[DFT-PBE] PbSrO3 (Pnma): net magnetic moment = 0.00 μB/atom